{"formula": "trigonal CaZn2O3", "sg": "P3m1", "xc": "r2SCAN meta-GGA", "density ρ [g/cm^3]": 4.85, "decomposition energy (negative if stable) [meV atom⁻¹]": 39, "cohesive energy (E_coh) [eV/atom]": 4.38, "electronic density of states at the Fermi level N(EF) [per eV per atom]": 0.06}
{"formula": "cubic Cd2CoO4", "sg": "Fd-3m", "xc": "r2SCAN+U", "density ρ [g/cm^3]": 6.52, "decomposition energy (negative if stable) [meV atom⁻¹]": 149}
{"formula": "hexagonal MnCuP", "sg": "P-62m", "xc": "r2SCAN meta-GGA", "density ρ [g/cm^3]": 6.14, "decomposition energy (negative if stable) [meV atom⁻¹]": 23, "electronic density of states at the Fermi level N(EF) [per eV per atom]": 0.11}
{"formula": "orthorhombic YNbF6", "sg": "Cmmm", "xc": "r2SCAN meta-GGA", "density ρ [g/cm^3]": 3.31, "cohesive energy (E_coh) [eV/atom]": 5.68}
{"formula": "LiMnFeO3", "sg": "Cm", "xc": "r2SCAN+U", "density ρ [g/cm^3]": 3.90}
{"formula": "Sr2MoO5", "sg": "P212121", "xc": "r2SCAN meta-GGA", "density ρ [g/cm^3]": 5.26, "decomposition energy (negative if stable) [meV atom⁻¹]": 7, "cohesive energy (E_coh) [eV/atom]": 5.76}
{"formula": "monoclinic Sn(OH)Br", "sg": "P21/c", "xc": "r2SCAN+rVV10", "density ρ [g/cm^3]": 4.10, "decomposition energy (negative if stable) [meV atom⁻¹]": 41, "cohesive energy (E_coh) [eV/atom]": 3.58}
{"formula": "rhombohedral La3Rh2Pt", "sg": "R-3c", "xc": "r2SCAN meta-GGA", "density ρ [g/cm^3]": 8.89, "decomposition energy (negative if stable) [meV atom⁻¹]": 7, "cohesive energy (E_coh) [eV/atom]": 5.68, "electronic density of states at the Fermi level N(EF) [per eV per atom]": 0.69}
{"formula": "orthorhombic FeMoF6", "sg": "Imma", "xc": "r2SCAN+U", "density ρ [g/cm^3]": 2.89}
{"formula": "tetragonal ZrTi2Si", "sg": "P42/n", "xc": "r2SCAN meta-GGA", "density ρ [g/cm^3]": 4.95, "decomposition energy (negative if stable) [meV atom⁻¹]": 109, "cohesive energy (E_coh) [eV/atom]": 5.45, "electronic density of states at the Fermi level N(EF) [per eV per atom]": 0.69}
{"formula": "orthorhombic Ti2Ni4P3", "sg": "Amm2", "xc": "r2SCAN+rVV10", "density ρ [g/cm^3]": 6.63, "decomposition energy (negative if stable) [meV atom⁻¹]": 18, "cohesive energy (E_coh) [eV/atom]": 5.39, "electronic density of states at the Fermi level N(EF) [per eV per atom]": 0.47}
{"formula": "trigonal Zn3O2", "sg": "P3m1", "xc": "r2SCAN meta-GGA", "density ρ [g/cm^3]": 5.92, "decomposition energy (negative if stable) [meV atom⁻¹]": 47, "cohesive energy (E_coh) [eV/atom]": 3.28, "electronic density of states at the Fermi level N(EF) [per eV per atom]": 0.08}
{"formula": "monoclinic Cu2SnTaTe5", "sg": "C2/c", "xc": "r2SCAN+rVV10", "density ρ [g/cm^3]": 6.81, "decomposition energy (negative if stable) [meV atom⁻¹]": 67, "cohesive energy (E_coh) [eV/atom]": 3.85, "electronic density of states at the Fermi level N(EF) [per eV per atom]": 0.21}
{"formula": "tetragonal FeAlGe2", "sg": "P4/nmm", "xc": "r2SCAN meta-GGA", "density ρ [g/cm^3]": 5.85, "decomposition energy (negative if stable) [meV atom⁻¹]": 222, "cohesive energy (E_coh) [eV/atom]": 3.90, "electronic density of states at the Fermi level N(EF) [per eV per atom]": 0.28}
{"formula": "orthorhombic ZnO", "sg": "Cmcm", "xc": "r2SCAN meta-GGA", "density ρ [g/cm^3]": 6.49, "decomposition energy (negative if stable) [meV atom⁻¹]": 122, "cohesive energy (E_coh) [eV/atom]": 3.67, "lab value": "ZnO (hexagonal, P63mc): cohesive energy = 724 kJ/mol (atomization energy at 0 K); ZnO (wurtzite, P63mc): density = 5.675 g/cm³ (298 K, X-ray)"}
{"formula": "MnInO2(BO3)", "sg": "P-1", "xc": "r2SCAN+U", "density ρ [g/cm^3]": 5.43, "decomposition energy (negative if stable) [meV atom⁻¹]": 63}
{"formula": "hexagonal La3PdInS7", "sg": "P63", "xc": "r2SCAN meta-GGA", "density ρ [g/cm^3]": 4.89, "decomposition energy (negative if stable) [meV atom⁻¹]": 185, "cohesive energy (E_coh) [eV/atom]": 4.89}
{"formula": "monoclinic Mo7Si3", "sg": "P2/m", "case": "spin-paired calculation", "xc": "r2SCAN meta-GGA", "density ρ [g/cm^3]": 8.63, "cohesive energy (E_coh) [eV/atom]": 5.59, "electronic density of states at the Fermi level N(EF) [per eV per atom]": 0.536}
{"formula": "cubic Ba3Fe3O6(AsO4)", "sg": "P213", "xc": "r2SCAN+U", "density ρ [g/cm^3]": 4.32, "decomposition energy (negative if stable) [meV atom⁻¹]": 143}
{"formula": "tetragonal Pa2GeS", "sg": "I41/amd", "xc": "r2SCAN meta-GGA", "density ρ [g/cm^3]": 10.25, "decomposition energy (negative if stable) [meV atom⁻¹]": 6, "cohesive energy (E_coh) [eV/atom]": 6.05, "electronic density of states at the Fermi level N(EF) [per eV per atom]": 0.81}
{"formula": "MgW2O6", "sg": "C2/c", "xc": "r2SCAN+U", "density ρ [g/cm^3]": 8.29, "decomposition energy (negative if stable) [meV atom⁻¹]": 107}
{"formula": "orthorhombic MgRu2O5", "sg": "Imm2", "xc": "r2SCAN meta-GGA", "density ρ [g/cm^3]": 5.99, "decomposition energy (negative if stable) [meV atom⁻¹]": 141, "cohesive energy (E_coh) [eV/atom]": 5.06, "electronic density of states at the Fermi level N(EF) [per eV per atom]": 0.19}
{"formula": "triclinic Rh2ZrS5", "sg": "P-1", "xc": "r2SCAN+rVV10", "density ρ [g/cm^3]": 5.04, "decomposition energy (negative if stable) [meV atom⁻¹]": 148, "cohesive energy (E_coh) [eV/atom]": 5.06}
{"formula": "orthorhombic CoNi2Ge2", "sg": "Pnma", "xc": "r2SCAN meta-GGA", "density ρ [g/cm^3]": 8.55, "decomposition energy (negative if stable) [meV atom⁻¹]": 18, "cohesive energy (E_coh) [eV/atom]": 4.55, "electronic density of states at the Fermi level N(EF) [per eV per atom]": 0.37}
{"formula": "trigonal LaGa2P3", "sg": "P3m1", "xc": "r2SCAN+rVV10", "density ρ [g/cm^3]": 4.55, "decomposition energy (negative if stable) [meV atom⁻¹]": 82, "cohesive energy (E_coh) [eV/atom]": 4.36, "electronic density of states at the Fermi level N(EF) [per eV per atom]": 0.07}
{"formula": "rock-salt LiBr", "sg": "Fm-3m", "xc": "r2SCAN meta-GGA", "density ρ [g/cm^3]": 3.50, "decomposition energy (negative if stable) [meV atom⁻¹]": 7, "cohesive energy (E_coh) [eV/atom]": 3.19, "lab value": "density = 3.464 g/cm³ (298 K, given as specific gravity), cohesive energy = 622.48 kJ/mol (standard enthalpy of atomisation at 298 K)"}
{"formula": "monoclinic Pd2AuGaO5", "sg": "P21/m", "xc": "r2SCAN+rVV10", "density ρ [g/cm^3]": 8.27, "decomposition energy (negative if stable) [meV atom⁻¹]": 68, "cohesive energy (E_coh) [eV/atom]": 4.20}
{"formula": "monoclinic Co2Zr2TaN5", "sg": "C2/m", "xc": "r2SCAN meta-GGA", "density ρ [g/cm^3]": 8.29, "cohesive energy (E_coh) [eV/atom]": 6.36}
{"formula": "monoclinic YGa3Ge", "sg": "C2/m", "xc": "r2SCAN meta-GGA", "density ρ [g/cm^3]": 5.98, "decomposition energy (negative if stable) [meV atom⁻¹]": 29, "cohesive energy (E_coh) [eV/atom]": 3.75, "electronic density of states at the Fermi level N(EF) [per eV per atom]": 0.26}
{"formula": "HfAlC", "sg": "P3", "xc": "r2SCAN meta-GGA", "density ρ [g/cm^3]": 8.61, "decomposition energy (negative if stable) [meV atom⁻¹]": 51, "cohesive energy (E_coh) [eV/atom]": 6.55, "electronic density of states at the Fermi level N(EF) [per eV per atom]": 0.14}
{"formula": "tetragonal FeAl", "sg": "P4/mmm", "xc": "r2SCAN meta-GGA", "density ρ [g/cm^3]": 5.38, "cohesive energy (E_coh) [eV/atom]": 4.38, "electronic density of states at the Fermi level N(EF) [per eV per atom]": 0.23, "lab value": "FeAl (Pm-3m): density = 5.56 g/cm³"}
{"formula": "hexagonal TiTa2Co9", "sg": "P63/mmc", "case": "spin-paired calculation", "xc": "r2SCAN meta-GGA", "density ρ [g/cm^3]": 11.33, "cohesive energy (E_coh) [eV/atom]": 5.32, "electronic density of states at the Fermi level N(EF) [per eV per atom]": 0.753}